amorphous indium gallium zinc oxide with an atomic ratio of In:Ga:Zn = 1:1:4, Zn atom (bonded to 4 O; 3.89 Å from the defect) at an O vacancy (charge 0; the missing O was bonded to 2 Ga and 2 Zn; nearest metals Ga at 1.5 Å, Ga at 1.6 Å, Zn at 2.5 Å, Zn at 2.8 Å and Zn at 3.3 Å) by r²SCAN (remark: such values missed their lab check; a learned potential made the glass; includes a lasting rearrangement of the glass) -> ⁶⁷Zn quadrupolar coupling constant C_Q -11.2 MHz, EFG asymmetry parameter η 0.76
zinc-blende ZnSe in F$\bar{4}$3m, tin dopant on a zinc site, net spin 0 μB at charge +2 and 1 μB at charge +1 by HISS + one-dimensional multiphonon theory with HSE06 coupling (remark: from an extrapolated curve; other routes probably dominate; such values missed their lab check badly, and real capture can be far faster) -> electron capture cross section by direct multiphonon emission at 300 K for the defect in charge state +2 4.6e-16 cm²
gaseous Co(O2CH), name: (formato)cobalt by G0W0@ωB97X-D3(BJ)//ωB97X-D3(BJ) (remark: not checked against measurements) -> IE of occupied level 13, numbered from the top with degenerate levels merged 14.8 eV, IE of occupied level 14, numbered from the top with degenerate levels merged 15.6 eV, IE of occupied level 15, numbered from the top with degenerate levels merged 16.4 eV, IE of occupied level 16, numbered from the top with degenerate levels merged 19.7 eV, IE of occupied level 17, numbered from the top with degenerate levels merged 29.9 eV, IE of occupied level 18, numbered from the top with degenerate levels merged 32.9 eV
vacancy on a Si site near the interface of pseudomorphic Ge on (001) Si, 7.5 Å into the Si from interface 1, at a site bonded to 4 Si by HSE06 (remark: one site in one model; one charge is only metastable; this method missed its lab check; includes rebonding) -> charge transition level above the Ge VBM for -1 → -2, at the fixed geometry of the initial charge state 0.27 eV, lattice relaxation energy following the vertical -1 → -2 transition 0.37 eV, charge transition level above the Ge VBM for -2 → -1, at the fixed geometry of the initial charge state -0.28 eV, lattice relaxation energy following the vertical -2 → -1 transition 0.18 eV, ΔQ = (Σ m$_{i}$ ΔR_i²)^½ between charge states -1 and -2 6.1 amu^½ Å
F hopping along the coincidence-site interface of Cu(111) with Si-terminated cubic 3C-SiC(111), matched at 13:9 surface cells, rotated by 13.9°, SiC strained by -1.4% and -1.4% by r²SCAN (remark: this method missed its lab check; an idealized interface) -> segregation energy relative to the most stable site in bulk Cu (negative = favourable) -2.40 eV
clean (100) surface of germanium with p(2×2) ordering of buckled dimers, Cl atom (in Cl2Ge; bonded to Ge, and to Ge of the surface; one of 2 alike) of reacted GeCl4 (split into Cl2Ge (on Ge) and 2 × Cl (on Ge)), coverage 0.78 per nm² by HSE06 ΔSCF on r2SCAN+rVV10 geometries (remark: not checked against measurements; other products may be lower) -> Cl 2p3/2 binding energy shift relative to Cl bonded to Ge in gas-phase GeCl$_{4}$ -2.81 eV
Si-substituted Hf$_{0.25}$Zr$_{0.75}$O$_{2}$ with the tetragonal P42/nmc structure and an Si cation fraction of 3.12%, stress-free, one quasi-random Zr24Hf7SiO64 cell by HSE06 on r2SCAN+rVV10 geometries (remark: not checked against measurements) -> highest occupied level relative to that of the polar Pca2_1 phase, aligned at the anions -0.13 eV, conduction band minimum relative to that of the polar Pca21 phase (aligned at the anions) 0.12 eV
transition state of the gas-phase ligand exchange Ni(CH2CHCH2)Cp + SiCl(CH3)3 → NiCpCl + Si(CH2CHCH2)(CH3)3, singlet path by ωB97X-D3(BJ) -> breaking Ni–C bond length 2.06 angstrom, Ni-C Mayer bond order (breaking bond) 0.56, breaking Si–Cl bond length 3.22 angstrom, Si-Cl Mayer bond order (breaking bond) 0.05, length of the forming Ni–Cl bond 2.17 angstrom, Ni–Cl Mayer bond order (forming bond) 0.86
Al(N(CH3)2)2(iPr-amd) adsorbed on Al-terminated Ni2Al3(10-11), iPr-amd: N,N'-diisopropylacetamidinate by rev-vdW-DF2 -> shortest Al(adsorbate)–Al(surface) bond length 2.92 angstrom, shortest N–Al bond length between adsorbate and surface 1.98 angstrom, intramolecular Al–C bond length of the adsorbed species 2.41 angstrom, r$_{max}$(C–C), adsorbate-internal bonds 1.54 angstrom, longest Al-N bond length in the adsorbate 2.10 angstrom, longest C-N bond length in the adsorbate 1.47 angstrom
silicon–carbon bond scission by the OH⁻ ion in water for SiC or SiCO modeled as the cluster SiF$_{3}$-CH$_{2}$CH$_{2}$SiH$_{3}$, 3 further explicit waters, etchant at 1 mol/L, associative path by LC-ωPBE-D3(BJ)/SMD//B3LYP-D4 (remark: this method missed its lab check) -> ΔG‡(25 °C, largest rise from reactants or any earlier minimum) 143.1 kJ mol⁻¹, log10(k$_{Eyring}$/s⁻¹) per bond at 25 °C with 1 mol/L etchant -12.3
Zr-doped Cu(110) (one substitutional Zr in the topmost layer) by r2SCAN+rVV10 on rescaled rev-vdW-DF2 geometries (remark: the same calculation in rev-vdW-DF2 missed its lab check on pure metals) -> E$_{f}$(Zr_Cu) with respect to solid Zr and Cu 0.26 eV, energy of segregation from the corresponding site 3.7 Å deep to this site (negative if favorable) -0.40 eV
amorphous WO3, one N2 molecule, at one cell's bottleneck, centred 3.27 Å from the nearest atom of the undisturbed glass, closest contact N to O 3.15 Å by r2SCAN+rVV10 (remark: not checked against measurements; a learned potential made the glass; its cells are open ones, with large voids; the gas only turns or shifts at the saddle; a lower path may be missing; the top is approximate, as no saddle converged) -> permeation barrier (highest point on the lowest-barrier path through the glass, relative to the free gas) -0.16 eV, migration energy E$_{m}$ (deepest site to the peak of the lowest-barrier path across the glass) 0.17 eV, ZPE correction to the permeation barrier 0.01 eV
TiSi$_{2}$ in Fddd, isolated 1.24 nm thick (111) slab, with a the shortest axis and c the longest, 20 atomic layers, both faces Si-terminated and cut 0.28 Å above the next Si layer, with 4.4 H atoms/nm² adsorbed in an ordered layer on the top face by r²SCAN -> DOS(E$_{F}$) normalised by the number of atoms in the conductor 0.369 states/(eV atom)
a free-standing (-111) film of 6 cation layers cut from monoclinic (P21/c) Hf0.5Zr0.5O2, Hf and Zr in alternate planes, with 2 H2O taken up on each face, doped with 1 Sr for Hf and 1 O vacancy per 44 Å² cell, dopants in the second cation layer at the face with the higher vacuum level before doping by r2SCAN+rVV10 (remark: not checked against measurements; sensitive to the arrangement of H) -> mean change on doping in the bond vectors of cation layer 1, counted from the face with the higher vacuum level before doping 0.22 angstrom, mean change on doping in the bond vectors of cation layer 2, counted from the face with the higher vacuum level before doping 0.53 angstrom, mean change on doping in the bond vectors of cation layer 3, counted from the face with the higher vacuum level before doping 0.10 angstrom, mean change on doping in the bond vectors of cation layer 4, counted from the face with the higher vacuum level before doping 0.03 angstrom, mean change on doping in the bond vectors of cation layer 5, counted from the face with the higher vacuum level before doping 0.01 angstrom, mean change on doping in the bond vectors of cation layer 6, counted from the face with the higher vacuum level before doping 0.01 angstrom
fluorinated monoclinic ZrO$_{2}$($\bar{1}$11) surface at a F coverage of 18.0 nm⁻², ligand transfer F* + TiCl4 → Cl* + TiFCl3, which hands Cl to a top Zr atom (originally bonded to 5 F and 3 O; already with 2 Cl in place of as many F), 1.33 nm² cell by rev-vdW-DF2//r2SCAN+rVV10 (remark: r2SCAN+rVV10 missed its lab check on barriers; a ligand has nearly transferred in the adsorbed state; a lower path may exist; other bonds change too; the products lie above the transition state; the saddle covers only part of the step; the starting surface has a lower form; the surface is metastable, as it has a lower form) -> activation energy from the adsorbed state 0.35 eV
tetragonal polymorph of Hf$_{0.5}$Zr$_{0.5}$O$_{2}$ (P42/nmc) with 3.12% of its cation sites taken by Si and 3.12% by Ce, stress-free, one quasi-random Hf15Zr15SiCeO64 cell by GGA-PBEsol (remark: not checked against measurements; the tetragonal cell is distorted, and is tetragonal only on average) -> theoretical bandgap energy (counting any defect levels) 2.19 eV
elementary step TaBr$_{5}$* → TaBr$_{4}$* + Br* on the Si termination of TaSi$_{2}$(10$\bar{1}$2) at 7.9 nm⁻² Cl precoverage, 1.53 nm² cell by rev-vdW-DF2 (remark: this method missed its lab check on clean surfaces' barriers; the surface itself rearranges; the layer rearranges into a lower form than its reference; counts from the reactant's rearranged layer; the top may be too high, as its layer is in a higher form than the reactant's; may include a further rebuilding of the surface) -> reaction barrier measured from the adsorbed reactant 1.17 eV
a shorted capacitor of polar (Pca21) ZrO2 (001) between N-ended MoN(0001) electrodes, 8 cation planes thick, NiAs-type MoN strained to fit the film, abrupt single-domain model, polarization counted from cubic fluorite by PBEsol in Quantum ESPRESSO on r2SCAN+rVV10 geometries (remark: the same calculation in HSE06 missed its lab check; the electrode is strained by up to 7.6%; an electrode reconstructed) -> hole SBH at the interface on the head side of the polarization vector 0.89 eV
distorted cubic TaN(100) without adsorbates, intact adsorbed HfI4, coverage 0.65 per nm² by r2SCAN on r2SCAN+rVV10 geometries (remark: the thin slab distorts; the surface is metastable, as it has a lower form) -> work function (WF) of the surface with the adsorbed species 3.65 eV
gas-phase dissociative ionization e⁻ + Hf(MeCp)(NMe2)2 → Hf(MeCp)(NMe2) + NMe2⁺ (rearranged) + 2 e⁻ by r2SCAN-D4//ωB97X-D3(BJ) (remark: not checked against measurements; a ground state's spin is unsure) -> thermochemical threshold E$_{th}$(0 K) 9.89 eV
diffusion of sulfur along the Σ3 (112)[1$\bar{1}$0] symmetrical tilt grain boundary in body-centered cubic molybdenum by r²SCAN (remark: this method missed its lab check) -> energy penalty for substitutional occupancy by S relative to its most stable state there 0.00 eV, excess energy of interstitial or interstitialcy S over the most favorable S state there 0.93 eV
amorphous In2O3, reaction In-O + HBr → In-Br + H-O of one molecule with one In-O bond, at one 2.06 Å bond picked for a low transition state, with the attacked In bonded to 5 O, and the leaving O to 3 In at angles of 119° and 122° to the bond, before the molecule comes by r2SCAN+rVV10 (remark: a learned potential made the glass) -> net charge on the attacked In by Bader partitioning 1.91 e, net atomic charge of the leaving O from Bader analysis -1.27 e
monoclinic HfO$_{2}$, complex of a tantalum dopant on a hafnium site and a silicon dopant on a hafnium site, in its lowest form at each charge by HSE06 (remark: the supercell may bias an open shell's anisotropy; a charge isn't stable at this strain; not checked against measurements) -> CTL (0/-1) referenced to the valence band edge, +2% in-plane biaxial strain on (001) 4.594 eV
PF$_{3}$ adsorbed on P-precovered Rh(111) with 6.0 P atoms per nm², 1.01 nm² cell by RPBE//rev-vdW-DF2 (remark: the same calculation in rev-vdW-DF2 missed its lab check on clean surfaces) -> ΔE$_{ads}$ (negative for stable adsorption) -0.72 eV, adsorption energy relative to that on the clean surface (positive = destabilized) 0.48 eV